Computed values

According to r2SCAN+U, cubic perovskite RbUO3 (at a temperature of 600 K) has a third-order force as a percentage of the second-order force for classical thermal displacements of 22, a percentage of the inverse lifetime of heat-carrying phonons due to four-phonon collisions of 16 and a Wigner coherence term as a percentage of total κ_L of 8. According to r2SCAN+U and HSE06, CoGaF5 [C2/c] has an ε_s of 11.